DFT results

ZnSiCl6 [P3, trigonal] / PBE / total energy with respect to the R-3-ordered phase: -7.773 meV/atom